Compound & Space group & System & Functional & Remark & Result \\
\hline
orthorhombic TiSi & Pnma, orthorhombic & (100) slab, FeB-type structure, axes b < c < a, 19.5 Å slab, relaxed in the 1×1 cell, cut between atomic planes 0.96 Å apart, with Ti outermost on both sides, for the Ti atom 1.94 Å below the outermost atom & r²SCAN & r2SCAN probably overstates the clean faces' magnetism & outward displacement from the ideal bulk position 0.00 Å; magnitude of the lateral shift from the unrelaxed bulk position 0.03 Å; q$_{Bader}$ 1.18 e; nearest Ti–Si separation 2.573 Å \\
cubic Pt & Fm$\bar{3}$m, cubic & surface step with line direction [010] on the (100) plane, unreconstructed, one layer high, from the vicinal (701) surface with terraces 13.7 Å wide, for the Pt atom with 9 neighbours within 3.32 Å & PBEsol & - & atomic shift from the bulk-truncated position perpendicular to the vicinal plane (positive toward the vacuum) 0.15 Å; mean bond strain with respect to the bulk crystal 0.1 %; occupied d-band center relative to the Fermi level -2.67 eV \\
orthorhombic TiSi$_{2}$ & Cmcm, orthorhombic & (010) slab, C49 structure, axes a < c < b, 20.3 Å slab, relaxed in the 1×1 cell, cut between atomic planes 1.57 Å apart, with Si outermost on both sides, for the Ti atom 0.47 Å below the outermost atom & r²SCAN & - & outward displacement from the ideal bulk position -0.01 Å; magnitude of the lateral shift from the unrelaxed bulk position 0.00 Å; q$_{Bader}$ 1.17 e; nearest Ti–Si separation 2.551 Å \\
TaN & P-62m & (10-10) surface, ε-phase structure, 18.0 Å slab, relaxed in the 1×1 cell, cut between atomic planes 1.50 Å apart, with Ta and N outermost on one side and Ta on the other, on the side cut with Ta outermost, for the N atom 1.01 Å below the outermost atom & r²SCAN & r2SCAN probably overstates the clean faces' magnetism; may depend on the slab's thickness & outward displacement from the ideal bulk position 0.05 Å; magnitude of the lateral shift from the unrelaxed bulk position 0.02 Å; q$_{Bader}$ -1.72 e; nearest N–Ta separation 2.077 Å; on-site magnetic moment m 0.00 μB \\
cubic TiN & Fm$\bar{3}$m, cubic & open step along [11$\bar{2}$] on the Ti-terminated (111) surface, unreconstructed, one layer high, from the vicinal (243) surface with terraces 8.9 Å wide, lowest-energy edge termination in PBEsol at midway chemical potentials, whose least coordinated atom is Ti with 3 neighbours, with 1 more N atom per period than the crystal and its terraces would have, for the N atom with 4 neighbours within 2.53 Å & PBEsol & - & atomic shift from the bulk-truncated position perpendicular to the vicinal plane (positive toward the vacuum) -0.04 Å; mean bond strain with respect to the bulk crystal -4.0 % \\
cubic PbSe & Fm$\bar{3}$m, cubic & (100) slab, 15.4 Å slab, relaxed in the 1×1 cell, cut between atomic planes 3.09 Å apart, with Pb and Se outermost on both sides, for the Pb atom 0.05 Å below the outermost atom & r²SCAN & - & outward displacement from the ideal bulk position -0.15 Å; magnitude of the lateral shift from the unrelaxed bulk position 0.00 Å; q$_{Bader}$ 0.94 e; nearest Pb–Se separation 2.895 Å \\